According to PBEsol on r2SCAN+rVV10 geometries, LaAlO3 (perovskite) (R-3c film in (111) orientation, strained +2% along both in-plane directions, a ≤ b ≤ c in the pseudocubic basis) (remark: not checked against measurements) has a mean Born effective charge Z*aa of La of 4.40 e, an average Born dynamical charge of La along b of 4.40 e, an average c-axis Born charge of lanthanum of 4.40 e, a mean Born effective charge Z*aa of Al of 2.94 e, an average Born dynamical charge of Al along b of 2.94 e and an average c-axis Born charge of aluminum of 2.94 e.

At the harmonic transition-state theory on rev-vdW-DF2 level, the reaction Mo(Cp)* + O* → Mo* + cyclo[CH(O)CHCHCHCH]* on Mo(111) (remark: this method missed its lab check on barriers; a lower path, on which other bonds change too, may exist; only an estimate, as no saddle converged) shows a log10 of the forward rate constant in site⁻¹ s⁻¹ at 200 °C and unit coverages of -22.6, a log10 of the forward rate constant in site⁻¹ s⁻¹ at 300 °C and unit coverages of -16.4, a log10 of the forward rate constant in site⁻¹ s⁻¹ at 400 °C and unit coverages of -12.1 and a log10 of the reverse rate coefficient in s⁻¹ per surface site at 300 °C, for unit coverages of the reacting species of 1.2.

At the optB88-vdW//rev-vdW-DF2 level, CH3CCH(a) → CH2CCH(a) + H(a) on Al3Sc(111)-Al/Sc (remark: the same calculation in rev-vdW-DF2 missed its lab check) shows a forward activation barrier from the adsorbed reactant of 1.03 eV and an ETS relative to the gas-phase reactant of -1.21 eV.

According to HSE06 ΔSCF on r2SCAN+rVV10 geometries, an O atom (in N2O; bonded to N, and to Si of the surface) of reacted N2O (turned into CH3N2O (with CH3 from the slab, on Si)) on α-cristobalite SiO2(101) slab terminated by 2.4 Me3SiO and 2.4 OH groups per nm² of surface (adsorbed at a surface density of 0.61 × 10¹⁴ per cm²) (remark: its lab check passed, but had no case like this; one of several forms of this termination; other products may be lower) has an EB(O 1s) (adsorbate-free surface E_vac = 0, calibrated to one experimental line) of 537.43 eV and an O 1s chemical shift referenced to the substrate's own O 1s line of 0.20 eV.

According to LAK on r2SCAN geometries, a Zn atom (bonded to 4 O; 3.23 Å from the defect) at interstitial H (charge -1; as H on metal; nearest metals Ga at 1.7 Å, Zn at 1.7 Å, Zn at 2.8 Å, Ga at 3.1 Å and Zn at 3.2 Å) in amorphous-phase InGaZnO4 (remark: such values missed their lab check; a learned potential made the glass; usually not the lowest form at this charge) has a ⁶⁷Zn NQCC (C_Q) of -17.0 MHz.

At the rev-vdW-DF2 on r2SCAN+rVV10 geometries level, single Hf atom on freestanding 1T-SnS2 monolayer with two S vacancies at nearest sites on opposite faces (remark: the same calculation in r2SCAN+rVV10 missed its lab check) shows a transition-state energy for penetration relative to the free atom of -6.13 eV and a transition-state energy of through-layer migration, adatom on the pristine layer as reference of 0.73 eV.

According to r2SCAN, a nearest-neighbor Nb_Hf–N_i pair in monoclinic HfO2 (P21/c) (charge +2, C1 symmetry, local vibrational mode: the only one) has a fraction of the mode's kinetic energy localized on the defect's N atom of 0.52, a fraction of the mode's kinetic energy on one O atom 1.44 Å from the defect N atom of 0.32 and a fraction of the mode's kinetic energy on one O atom 1.49 Å from the defect N atom of 0.12.

At the PBEsol level, w-Ga0.75Sc0.25N:Al with Al at 33.3% of cation sites (relaxed lattice parameters and positions (zero stress), one Ga20Al16Sc12N48 SQS, no configurational averaging) shows a lattice parameter a of 3.249 Å and a cell length c of 5.111 Å.

At the PBE0-D3(BJ)//ωB97X-D3(BJ) level, the gas-phase dissociative electron attachment e⁻ + IrMeF2 → IrF2 + CH3⁻ (remark: not checked against measurements) shows a thermochemical threshold at 0 K of 2.58 eV.

According to PBE0-D3(BJ)//ωB97X-D3(BJ), the gas-phase dissociation Ru(EtCp)Me(CO)2 → RuMe(CO)2 + EtCp (remark: not checked against measurements) has a BDE at 0 K of 4.10 eV.

According to r2SCAN, an O atom (bonded to 2 In and 2 Zn; 3.56 Å from the defect) at an O vacancy (charge +2; the missing O was bonded to 3 In and 1 Zn; nearest metals In at 2.3 Å, In at 2.7 Å, Zn at 2.7 Å, In at 2.8 Å and In at 3.4 Å) in a-InGaZnO (In:Ga:Zn = 5:1:3) (remark: such values missed their lab check; a learned potential made the glass; includes a lasting rearrangement of the glass) has a C_Q(¹⁷O) of -2.20 MHz and an asymmetry parameter η of the electric field gradient tensor of 0.71.

According to transition-state theory on PBEsol with r2SCAN+rVV10's prefactor, a single Ru adatom on Zr-substituted Cu(111) (Zr in 1/4 of the top layer) (remark: not checked against measurements; the adatom is metastable, as it's lower once it enters or rearranges the surface; the added element's arrangement is assumed; the prefactor is assumed, and may be tenfold off) has a per-path rate constant for adatom exchange with a surface atom at 25 °C of 7.8 s⁻¹, a per-path rate constant for adatom exchange with a surface atom at 100 °C of 1500 s⁻¹, a per-path rate constant for adatom exchange with a surface atom at 250 °C of 640000 s⁻¹ and a per-path rate constant for adatom exchange with a surface atom at 400 °C of 1.8e+07 s⁻¹.